First-principles data

With r²SCAN, we obtain for CrNi5 in Cmmm an average Bader volume of Cr of 9.6 Å³.